{"formula": "gallium tin oxide Ga₄SnO₇", "sg": "Pmn2₁, no. 31", "xc": "r2SCAN", "hole mass (along b) [m_e]": 2.0, "hole mass (along a) [m_e]": 4.0, "hole mass (along c) [m_e]": 4.0}
{"formula": "intermetallic Rh₂Zn", "sg": "Cm, no. 8", "xc": "r2SCAN", "unscreened plasma energy of free electrons [eV]": 4.65, "least unscreened plasma energy over polarisations [eV]": 3.13, "lowest plasmon [eV]": 21.05, "plasmonic quality −ε1/ε2 at 633 nm": 0.56, "sunlight absorbed by an opaque piece [%]": 28, "daylight through a 10 nm film [%]": 16}
{"formula": "Mo2C", "sg": "Pnnm", "xc": "r2SCAN", "field gradient Vzz (Mo) [×10²¹ V/m²]": -5.48, "field gradient's asymmetry (Mo)": 0.42, "quadrupole coupling size (Mo) [MHz]": 2.91, "highest NQR line (Mo) [MHz]": 0.846, "field gradient Vzz (C) [×10²¹ V/m²]": -0.46, "field gradient's asymmetry (C)": 0.14}
{"formula": "MgZr2TaN4", "sg": "P2/m", "xc": "r2SCAN", "absorption of a small sphere in water (400 to 700 nm) [μm²/μm³]": 46, "absorption of a small sphere in water (700 to 1350 nm) [μm²/μm³]": 4.2}
{"formula": "bismuth gold oxide BiAuO₃", "sg": "Pnma, no. 62", "xc": "r2SCAN+rVV10", "calculated band gap [eV]": 1.1}
{"formula": "Cu₂SO₄", "sg": "C2/c, no. 15", "xc": "r2SCAN", "field gradient Vzz (Cu) [×10²¹ V/m²]": -5.83, "field gradient's asymmetry (Cu)": 0.17, "quadrupole coupling size (Cu) [MHz]": 31.0, "highest NQR line (Cu) [MHz]": 15.6, "field gradient Vzz (S) [×10²¹ V/m²]": -0.80, "field gradient's asymmetry (S)": 0.30}
{"formula": "ordered Sr₀.₅Ca₀.₅Ag", "sg": "Amm2, no. 38", "xc": "r2SCAN", "volume [Å³ per atom]": 29}
{"formula": "niobium gallium carbide Nb₄GaC₂", "sg": "R3̄m, no. 166", "xc": "r2SCAN", "interband ε2 (0.5 eV)": 32, "interband ε2 (0.75 eV)": 32, "interband ε2 (1 eV)": 29, "interband ε2 (1.25 eV)": 23, "interband ε2 (1.5 eV)": 23, "interband ε2 (2 eV)": 26}
{"formula": "CsRbNbCl6", "sg": "P-31c", "xc": "r2SCAN+rVV10", "electron effective mass [electron masses]": 14.00}
{"formula": "BaRhPdIn2", "sg": "P4/nmm", "xc": "r2SCAN", "formation energy [eV per atom]": -0.6}
{"formula": "intermetallic La₂Pd₄ZnGa₃", "sg": "P4̄m2, no. 115", "xc": "r2SCAN", "plasma frequency [eV]": 4.15, "rms Fermi velocity [×10⁵ m/s]": 4.36, "resistivity times mean free path [×10⁻¹⁶ Ω m²]": 13.7, "lowest plasma frequency [eV]": 2.99, "highest plasma frequency [eV]": 4.62, "resistivity times mean free path along best axis [×10⁻¹⁶ Ω m²]": 10.7}
{"formula": "intermetallic Nb₇Ni₆", "sg": "R3̄m, no. 166", "xc": "r2SCAN", "states at the Fermi level per eV per atom of its element (Nb 4d)": 0.95, "states at the Fermi level per eV per atom of its element (Ni 3d)": 0.82}
{"formula": "intermetallic CaLa₂Mg₆", "sg": "P6/mmm, no. 191", "xc": "r2SCAN", "interband ε2 (0.5 eV)": 91, "interband ε2 (0.75 eV)": 65, "interband ε2 (1 eV)": 41, "interband ε2 (1.25 eV)": 25, "interband ε2 (1.5 eV)": 22, "interband ε2 (2 eV)": 17}
{"formula": "CsCd(CO3)2", "sg": "C2/c", "xc": "HSE06", "sizes of the largest moments within atomic spheres (O) [μB]": 0.12}
{"formula": "zinc oxide ZnO", "sg": "I4cm, no. 108", "xc": "r2SCAN+SOC", "valence spin splitting [meV]": 0.00, "valence spin splitting coefficient α [eV Å]": 0.06, "conduction spin splitting [meV]": 0.00}
{"formula": "K2AgF4", "sg": "Cmce", "xc": "r2SCAN", "field gradient Vzz (K) [×10²¹ V/m²]": 1.02, "field gradient's asymmetry (K)": 0.40, "quadrupole coupling size (K) [MHz]": 1.49, "highest NQR line (K) [MHz]": 0.764, "field gradient Vzz (Ag) [×10²¹ V/m²]": 5.81, "field gradient's asymmetry (Ag)": 0.18}
{"formula": "intermetallic La₄NiSn₂", "sg": "P2₁/m, no. 11", "xc": "r2SCAN", "resistivity times mean free path along worst axis [×10⁻¹⁶ Ω m²]": 61.3}
{"formula": "intermetallic NbNiZn", "sg": "P6̄2m, no. 189", "xc": "r2SCAN", "plasma frequency [eV]": 3.79, "rms Fermi velocity [×10⁵ m/s]": 4.06, "resistivity times mean free path [×10⁻¹⁶ Ω m²]": 15.0, "lowest plasma frequency [eV]": 1.59, "highest plasma frequency [eV]": 6.17, "resistivity times mean free path along best axis [×10⁻¹⁶ Ω m²]": 6.20}
{"formula": "RhPd3Sb2", "sg": "Ibam", "xc": "r2SCAN", "mean Bader basin volume (Rh) [Å³]": 15.9, "mean Bader basin volume (Pd) [Å³]": 17.6, "mean Bader basin volume (Sb) [Å³]": 18.9}
{"formula": "intermetallic TaAu₄", "sg": "I4/mmm, no. 139", "xc": "r2SCAN", "resistivity times mean free path along worst axis [×10⁻¹⁶ Ω m²]": 13.4}
{"formula": "Ba2CrNpO6", "sg": "Fm-3m", "xc": "r2SCAN+U", "energy above hull [meV/atom]": 0.0, "density [g/cm³]": 7.65}
{"formula": "HfFeCo2B", "sg": "P4/mmm", "xc": "r2SCAN", "sizes of spin moments (with spin-orbit coupling, Hf) [μB]": 0.19, "sizes of spin moments (with spin-orbit coupling, Fe) [μB]": 1.08, "sizes of spin moments (with spin-orbit coupling, Co) [μB]": 0.44, "net spin moment (with spin-orbit coupling) [μB per formula unit]": 1.41}
{"formula": "miassite (Rh₁₇S₁₅)", "xc": "r2SCAN", "states at the Fermi level per eV per atom of its element (Rh 4d)": 0.59, "states at the Fermi level per eV per atom of its element (S 3p)": 0.23}
{"formula": "intermetallic BaLaAg₅Al₅", "sg": "Pmmm, no. 47", "xc": "r2SCAN", "elastic constant (C44) [GPa]": 37.9, "elastic constant (C55) [GPa]": 46.7, "elastic constant (C66) [GPa]": 48.4}
{"formula": "rubidium cobalt palladium chloride Rb₂CoPdCl₆", "sg": "R3̄m, no. 166", "xc": "r2SCAN+U", "electrons per atom (filled shells, Rb 4p)": 6.0, "band centre from the valence band top (filled shells, Rb 4p) [eV]": -9.12, "electrons per atom (filled shells, Co 3d)": 7.3, "band centre from the valence band top (filled shells, Co 3d) [eV]": -3.36, "electrons per atom (filled shells, Pd 4d)": 8.6, "band centre from the valence band top (filled shells, Pd 4d) [eV]": -2.10}
{"formula": "thallium magnesium uranium sulfide Tl₂Mg₂US₆", "sg": "C2/m, no. 12", "xc": "r2SCAN+rVV10", "electrons per atom (filled shells, Tl 6s)": 1.9, "band centre from the valence band top (filled shells, Tl 6s) [eV]": -3.69, "electrons per atom (filled shells, Tl 6p)": 0.9, "electrons per atom (filled shells, U 6d)": 2.9, "electrons per atom (filled shells, U 5f)": 2.8, "band centre from the valence band top (filled shells, U 5f) [eV]": -1.07}
{"formula": "Bi2CoMnO6", "sg": "C2/c", "xc": "r2SCAN+U", "quadrupole coupling size (Co) [MHz]": 100, "highest NQR line (Co) [MHz]": 21.2, "field gradient Vzz (Mn) [×10²¹ V/m²]": -1.87, "field gradient's asymmetry (Mn)": 0.77, "quadrupole coupling size (Mn) [MHz]": 14.9, "highest NQR line (Mn) [MHz]": 4.10}
{"formula": "intermetallic Ba₃Ir₄In₄", "sg": "I4̄3m, no. 217", "xc": "r2SCAN", "colour CIELAB (L*)": 71, "colour CIELAB (a*)": 9, "colour CIELAB (b*)": 2, "colour CIELAB (C*)": 9}
{"formula": "intermetallic NiIr", "sg": "C2/m, no. 12", "xc": "r2SCAN", "calculated band gap with spin-orbit coupling [eV]": 0.00}
{"formula": "KBiC₂O₆", "sg": "C2/c, no. 15", "xc": "r2SCAN", "electron effective mass [electron masses]": 2.00}
{"formula": "calcium copper fluoride CaCuF₄", "sg": "I4₁/a, no. 88", "xc": "HSE06", "calculated band gap [eV]": 5.3}
{"formula": "ZnY₆Te₃Se₂", "sg": "C2/m, no. 12", "xc": "r2SCAN+rVV10", "electrons per atom (filled shells, Y 4d)": 2.2, "band centre from the Fermi level (filled shells, Y 4d) [eV]": -2.90, "electrons per atom (filled shells, Zn 3d)": 9.9, "band centre from the Fermi level (filled shells, Zn 3d) [eV]": -7.17, "electrons per atom (filled shells, Te 5s)": 1.6, "band centre from the Fermi level (filled shells, Te 5s) [eV]": -12.59}